Calculated properties

| Formula | System | Method | Remark | Result |
|---|---|---|---|---|
| surface-fluorinated (-111)-oriented monoclinic HfO2 (fluorine areal density 18.3 nm⁻²) | C atom (bonded to 2 H, O and C; C-O 1.46 Å, C-C 1.50 Å) of intact adsorbed Si(OEt)4, areal coverage of 0.76 per square nanometer | r2SCAN ΔSCF on r2SCAN+rVV10 geometries | not checked against measurements; the surface is metastable, as it has a lower form; a bond of the surface opens | C 1s CLS relative to the free Si(OEt)4 molecule, C bound to 2 H, O and C 0.88 eV; initial-state part of the C 1s shift (relative to C bonded to 2 H, O and C in gaseous Si(OEt)4) 1.76 eV; final-state (screening) part of the C 1s shift (relative to C bonded to 2 H, O and C in gaseous Si(OEt)4) -0.88 eV |
| hydroxylated α-cristobalite SiO2(101) (single silanols, 4.9 OH/nm²) | C atom (in C5H5O3Ru; bonded to H, O and 2 C; one of 2 alike) of the adsorbed product of the step O-Ru(C5H5)* + O3 → O-Ru(C5H5O3)* (earlier: RuCp2 binds at O-H and loses Cp as CpH), areal coverage of 0.61 per square nanometer | HSE06 ΔSCF on r2SCAN+rVV10 geometries | not checked against measurements; the product may have lower forms | core-level C 1s binding-energy shift (relative to C bonded to H, 2 C and Ru in gaseous RuCp2) 2.04 eV |